First-principles data

Ca5Ta4O15 (space group P321)
functional: HSE06
theoretical band gap: 5.2 eV

TiHf<sub>2</sub>O<sub>6</sub> (space group C2/m)
functional: r2SCAN
mass per unit volume: 7.04 g/cm3
energy above the convex hull of competing phases: 40 meV/atom
cohesion energy: 7.43 eV atom⁻¹

ZnAg<sub>3</sub> (space group P6<sub>3</sub>/mmc)
functional: r2SCAN
ΔH<sub>f</sub>: 0.0 eV atom⁻¹

ScZr4Ge3 (space group I4/mcm)
functional: r2SCAN
net magnetization: 0.0 μB/atom

ordered TlGa<sub>0.5</sub>Al<sub>0.5</sub>Te<sub>2</sub> (space group I-42m)
functional: r2SCAN+rVV10
volume: 31 A^3/atom

Cu<sub>2</sub>Sr<sub>8</sub>Li<sub>2</sub>NaSi<sub>4</sub>Cl<sub>5</sub> (space group P2/m)
functional: r2SCAN+rVV10
ΔH<sub>f</sub>: -1.3 eV atom⁻¹

Pt<sub>4</sub>Mn (space group R-3m)
functional: r2SCAN
volume: 15 A^3/atom

NdLi<sub>3</sub>As<sub>2</sub> (space group P-3m1)
functional: G0W0@r2SCAN, before the exciton
remark: 4f levels left out
theoretical G0W0 band gap without excitonic effects: 0.88 eV

Mg<sub>2</sub>Ca<sub>3</sub>As<sub>2</sub>Te<sub>2</sub> (space group P-3m1)
functional: HSE06
theoretical band gap: 2.0 eV

IrGa (space group C2/m), (31-1) surface
functional: r2SCAN
work function: 4.9 eV

NiBeF<sub>6</sub> (space group R-3)
functional: HSE06
theoretical band gap: 3.7 eV

CsSrRu4As4 (space group P4/mmm)
functional: r2SCAN+rVV10
G: 35 GPa
Young's modulus (Y): 89 GPa

Sn<sub>3</sub>O<sub>4</sub> (space group P2<sub>1</sub>/c)
functional: HSE06
theoretical band gap: 2.1 eV
measured: Sn3O4 (phase not stated): band gap 2.9 eV (approximate value)

LiScGeO4 (space group P4122), neutral O vacancy
functional: r2SCAN
change in total supercell magnetisation on introducing a vacancy: 0.00 Bohr magnetons

Sn<sub>2</sub>Sc<sub>6</sub>O (space group P-3m1)
functional: r2SCAN
theoretical band gap: 0.0 eV

V<sub>3</sub>Ba<sub>5</sub>O<sub>12</sub>Cl apatite
functional: r2SCAN+U
ΔH<sub>f</sub>: -3.1 eV atom⁻¹